Simulation summary

DFT-r2SCAN predicts that RhNi6Cr (space group Fmmm) has a logarithmic volume derivative of the magnetic moment of 1.63 and a B of 198 GPa. DFT-r2SCAN gives Fe2Ti4As3 (space group Amm2) a logarithmic volume derivative of the magnetic moment of 1.45 and a B of 148 GPa. DFT-r2SCAN gives Co3ZnAl2 (space group P4/mmm) a logarithmic volume derivative of the magnetic moment of 11.6 and a B of 145 GPa. DFT-r2SCAN predicts that PdSr8Ba2 (space group P-1) has a logarithmic volume derivative of the magnetic moment of -0.05 and a B of 11.7 GPa. DFT-r2SCAN gives Ga2PdFe (space group P4/mmm) a logarithmic volume derivative of the magnetic moment of 2.14 and a B of 139 GPa. DFT-r2SCAN predicts that Ti2Sc2Sb2N (space group I4/mmm) has a logarithmic volume derivative of the magnetic moment of 4.87 and a B of 100 GPa. DFT-r2SCAN predicts that K2NiF4-type RuSr2O4 has a logarithmic volume derivative of the magnetic moment of 0.12 and a B of 145 GPa. DFT-r2SCAN gives AuPd3Mn (space group C2/c) a logarithmic volume derivative of the magnetic moment of 0.28 and a B of 159 GPa.